## monoclinic HfO2 (P21/c), Ti on Hf's site next to interstitial N, net spin 0 μB at charge +1 and 1 μB at charge 0, in a metastable form at charge 0
HISS results
remark: one charge is never the lowest (negative U)
generalized coordinate change ΔQ, charge states +1/0: 1.76 amu^½ Å
peak atomic displacement for the +1/0 charge-state pair: 0.15 Å